Computed values

At the HSE06 level, a Si vacancy close to the interface of a Si0.5Ge0.5 epilayer pseudomorphically strained to Si(001) (in the Si0.5Ge0.5, 4.9 Å away from interface 1, site bonded to 2 germanium and 2 silicon atoms) (remark: one site in one model) shows a total spin magnetization in charge state -2 of 0.00 μB and a shortest Si···Si separation across the vacancy, charge state -2 of 2.68 angstrom.
According to HSE06, Ga on As's site near the interface of pseudomorphic Al0.25Ga0.75As on GaAs(001) (in the Al0.25Ga0.75As, 4.9 Å away from interface 1, site bonded to 1 aluminum and 3 gallium atoms) (remark: one site in one model) has a total spin magnetization in charge state -1 of 1 μB, a closest-neighbor bond length of the Ga atom, to another Ga, charge state -1 of 2.385 angstrom, an IAO charge of the Ga atom, charge state -1 of -0.35 e and a largest local magnetic moment by Hirshfeld analysis, on Ga, charge state -1 of 0.22 μB.
At the HSE06-D3(BJ) on r2SCAN+rVV10 geometries level, atomic Se (one atom) on free-standing graphene with a single-ring hexavacancy lined by 6 N atoms in place of its rim carbons (at its deepest site) (remark: the spin state depends on the k-mesh) shows a total magnetic moment μ_tot (spin contribution) of 0.00 μB.
According to HSE06, a vacant O site with 2 N occupying 2 adjacent O sites, near the amorphous Al2O3/amorphous InGaZnO4 interface (z = 0.2 Å into amorphous InGaZnO4, with z = 0 at interface 1) (remark: one site in one model) has a total spin magnetization in charge state +4 of 0.00 μB.
According to HSE06, a near-interface Ge dangling bond with three Ge back-bonds at GeO2/Ge(001) (depth in Ge = 0.8 Å, relative to interface 1) (remark: one site in one model) has a total spin magnetization in charge state -1 of 0.00 μB, a closest-neighbor bond length of the Ge atom, to another Ge, charge state -1 of 2.465 angstrom and an IAO charge of the Ge atom, charge state -1 of -0.11 e.
At the HSE06 level, a C3≡Si• dangling bond near the SiO2/4H-SiC(1-100) interface (Δz = 0.4 Å into 4H-SiC from interface 2) (remark: one site in one model) shows a total spin magnetization in charge state -1 of 0.00 μB, a d_min of the Si atom (bond to C, q = -1) of 1.936 angstrom and an IAO charge of the Si atom, charge state -1 of 0.33 e.
At the HSE06 level, oxygen vacancy with incorporated nitrogen near the interface between amorphous Al2O3 and the amorphous InGaZn4O7 beneath it (z = 0.4 Å into amorphous Al2O3, with z = 0 at interface 2) (remark: one site in one model) shows a total spin magnetization in charge state 0 of 1 μB, a d_min of the N atom (bond to Al, q = 0) of 1.871 angstrom, an IAO charge of the N atom, charge state 0 of -0.72 e and a largest local magnetic moment by Hirshfeld analysis, on N, charge state 0 of 0.78 μB.
According to HSE06, sulfur occupying one tungsten site in a single layer of 2H-WS2 in vacuum with both in-plane lattice constants expanded by 4% (remark: such sites, shapes and spins missed their lab check) has a μ_spin, net, at charge +1 of 1 μB, a μ_spin, net, at charge 0 of 0.0 μB and a μ_spin, net, at charge -1 of 1 μB.
According to HSE06, V_N near the Si3N4/Si(001) interface (a-Si3N4 side, 2.1 Å from interface 1, site with 3 Si nearest neighbors) (remark: one site in one model) has a total spin magnetization in charge state +1 of 0.00 μB and a shortest Si···Si separation across the vacancy, charge state +1 of 2.50 angstrom.
At the HSE06 level, an O vacancy with added 2 F near the interface of amorphous Al2O3 on amorphous In3GaZn2O8 (0.4 Å into the amorphous Al2O3 from interface 2) (remark: one site in one model) shows a total spin magnetization in charge state 0 of 0.00 μB.
According to HSE06, the Sb-for-Si substitution at an undercoordinated Si site (three Si–N back bonds, one dangling bond) near the interface in SiO2-capped Si3N4 (z = 2.0 Å into amorphous Si3N4, with z = 0 at interface 1) (remark: one site in one model) has a total spin magnetization in charge state -1 of 1 μB, a d_min of the Sb atom (bond to N, q = -1) of 2.011 angstrom, an IAO charge of the Sb atom, charge state -1 of 1.21 e and a largest local magnetic moment by Hirshfeld analysis, on Si, charge state -1 of 0.47 μB.
At the HSE06 level, an adatom of H on free-standing monolayer InSe (remark: the same atoms are lower as another defect; such sites, shapes and spins missed their lab check) shows a μ_spin, net, at charge +1 of 0.0 μB, a shortest H–Se interatomic distance at charge +1 of 1.47 angstrom, a height of the H atom above the outermost atomic plane (q = +1) of 1.07 angstrom, a Bader charge of the H atom in charge state +1 of -0.01 e, a μ_spin, net, at charge 0 of 1 μB and a shortest H–Se interatomic distance at charge 0 of 1.50 angstrom.
At the HSE06 level, a Si dangling bond (backed by two Si and one O) with B in place of the Si near the interface of HfO2 on Si(001) (in the silicon layer, 0.6 Å away from interface 2 with HfO2, bottom (001) face) (remark: one site in one model) shows a total spin magnetization in charge state 0 of 0.00 μB, a d_min of the B atom (bond to O, q = 0) of 1.335 angstrom and an IAO charge of the B atom, charge state 0 of 0.03 e.
At the HSE06 level, O vacancy with 2 added H atoms near the amorphous HfO2/amorphous InGaZnO4 interface (z = 0.0 Å into amorphous HfO2, with z = 0 at interface 1) (remark: one site in one model; the passivant doesn't stay bonded at the defect) shows a total spin magnetization in charge state +2 of 0.00 μB.
According to HSE06, an O vacancy with added 2 H near the interface of orthorhombic Hf0.5Zr0.5O2(100) on amorphous SiO2 (0.3 Å beyond interface 1, inside orthorhombic Hf0.5Zr0.5O2) (remark: one site in one model; the passivant doesn't stay bonded at the defect) has a total spin magnetization in charge state +4 of 0.00 μB.
According to HSE06, a silicon dangling bond with two O back-bonds and one Si back-bond near the SiO2/Si(110) interface (z = 1.4 Å into amorphous SiO2, with z = 0 at interface 1) (remark: one site in one model) has a total spin magnetization in charge state 0 of 1 μB, a d_min of the Si atom (bond to O, q = 0) of 1.622 angstrom, an IAO charge of the Si atom, charge state 0 of 1.03 e and a largest local magnetic moment by Hirshfeld analysis, on Si, charge state 0 of 0.56 μB.
According to HSE06, oxygen interstitial close to the amorphous Al2O3/amorphous InGa3Zn2O8 interface (0.9 Å into the amorphous InGa3Zn2O8 from interface 2, bonded to 1 Al + 1 In + 1 O at charge +2, bonded to 1 Ga + 1 In + 1 Zn at charge -2) (remark: one site in one model; the defect moves or rebonds away from this site; its depth differs with its charge) has a total spin magnetization in charge state -2 of 0.00 μB, a d_min of the O atom (bond to Ga, q = -2) of 1.805 angstrom and an IAO charge of the O atom, charge state -2 of -0.92 e.
According to HSE06, a Ga dangling bond (backed by three N) with added H near the interface of Al2O3 on Al0.25Ga0.75N(0001) (0.8 Å into the Al0.25Ga0.75N from interface 1, the Ga face, (0001), of Al0.25Ga0.75N against Al2O3) (remark: one site in one model; the passivant doesn't stay bonded at the defect; the defect moves or rebonds away from this site) has a total spin magnetization in charge state +1 of 1 μB and a largest local magnetic moment by Hirshfeld analysis, on Ga, charge state +1 of 0.39 μB.
At the HSE06 level, the oxygen vacancy with added hydrogen and fluorine near the interface between amorphous SiO2 and amorphous InGaZnO4 (model 2) (z = 6.6 Å into amorphous InGaZnO4, with z = 0 at interface 1) (remark: one site in one model) shows a total spin magnetization in charge state +2 of 0.00 μB.
At the HSE06 level, P on Mo's site in free-standing monolayer 2H-MoTe2 (remark: such sites, shapes and spins missed their lab check) shows a μ_spin, net, at charge +1 of 2 μB, a shortest P–Te interatomic distance at charge +1 of 2.60 angstrom, a Bader charge of the P atom in charge state +1 of -0.28 e, a shortest P–Te interatomic distance at charge 0 of 2.61 angstrom, a Bader charge of the P atom in charge state 0 of -0.29 e and a shortest P–Te interatomic distance at charge -1 of 2.60 angstrom.
At the HSE06 level, interstitial hydrogen near the interface of SiO2 with Si0.75Ge0.25(110) pseudomorphically strained to Si (8.5 Å inside the Si0.75Ge0.25 from interface no. 2, bonded to 2 Si for the +1 charge state, to 1 Si for the -1 charge state) (remark: one site in one model) shows a total spin magnetization in charge state +1 of 0.00 μB, a d_min of the H atom (bond to Si, q = +1) of 1.595 angstrom and an IAO charge of the H atom, charge state +1 of -0.12 e.
According to HSE06, N on B's site in free-standing monolayer h-BN (remark: such sites, shapes and spins missed their lab check) has a μ_spin, net, at charge +1 of 1 μB, a μ_spin, net, at charge 0 of 0.0 μB and a μ_spin, net, at charge -1 of 1 μB.
At the HSE06 level, an O vacancy with added N near the interface of amorphous Al2O3 on bixbyite In2O3(001) (0.0 Å into the bixbyite In2O3 from interface 1) (remark: one site in one model) shows a total spin magnetization in charge state +2 of 1 μB, a d_min of the N atom (bond to O, q = +2) of 1.342 angstrom, an IAO charge of the N atom, charge state +2 of -0.30 e and a largest local magnetic moment by Hirshfeld analysis, on N, charge state +2 of 0.63 μB.
At the HSE06 level, a near-interface H interstitial at coherently strained Al0.25Ga0.75N on GaN(0001) (5.0 Å into the Al0.25Ga0.75N from interface 1, the Ga face, (0001), of GaN against Al0.25Ga0.75N, bonded to 1 Ga + 1 N at charge +1, bonded to 1 Al + 2 Ga at charge -1) (remark: one site in one model) shows a total spin magnetization in charge state -1 of 0.00 μB, a d_min of the H atom (bond to Al, q = -1) of 1.766 angstrom and an IAO charge of the H atom, charge state -1 of -0.27 e.